DFT results

Calculations on InPS4 (space group I-4) (+2% uniaxial strain along [100]) with PBE (remark: doubtful) yield a harmonic average of the effective mass of holes over crystal directions of 0.973 m_0.
With PBE+D3(BJ), we obtain for CuSbTe$_2$ (space group Pnma, no. 62) (remark: doubtful: the gap is so narrow that the bands may be inverted) a harmonic average of the effective mass of holes over crystal directions of 0.538 m_0.
With r2SCAN, we obtain for trigonal Cd6SSeTe4 (space group No. 143) a harmonic average of the effective mass of holes over crystal directions of 0.253 m_0.
With PBE, we obtain for Si$_2$GeO$_6$ (space group C2, no. 5) (biaxially strained by +1.2% in the (001) plane) (remark: doubtful) a harmonic average of the effective mass of holes over crystal directions of 3.247 m_0.